Cd$_{2}$Ti$_{3}$ (space group I4/mmm, #139) / DFT-PBEsol / ω$_{log}$: 20.2 meV / clean-limit London penetration depth: 70 nm / superconducting coherence length in the clean limit: 2891 nm / λ⟨ω²⟩: 195 meV² / thermodynamic critical field H$_{c}$ at 0 K: 1 mT
LuGaS2 (space group R3m) / DFT (r2SCAN) / crystallographic density D$_{x}$: 5.47 g/cm3 / E$_{compound}$ − E$_{competing}$ phases: 190 meV per atom / cohesion energy: 4.73 eV/atom
CsLuF4 (space group P4/nmm) / DFT (r2SCAN) / calculated smallest direct gap: 6.19 eV
Al$_{4}$CuGe$_{2}$La (space group R$\bar{3}$m, #166) / DFT (r2SCAN) / crystallographic density D$_{x}$: 4.78 g/cm3 / E$_{compound}$ − E$_{competing}$ phases: -21 meV per atom / cohesion energy: 4.19 eV/atom / DOS at the Fermi level: 0.18 per eV per atom
As$_{2}$GeHf$_{3}$Mo$_{3}$ (space group P$\bar{6}$2m, #189) / DFT (r2SCAN) / electron group velocity at the Fermi surface: 2.51 10⁵ m/s
LiBrO$_{3}$·H$_{2}$O (space group P1, #1) / vdW-DF3-opt2 / formation enthalpy: -0.84 eV/atom
Li2ScCd (space group Fm-3m) / DFT (r2SCAN) / volume per atom: 18.3 Å3/atom
Ba$_{3}$N (space group P6$_{3}$/mcm, #193) / DFT (LDA) / volume per atom: 40.3 Å3/atom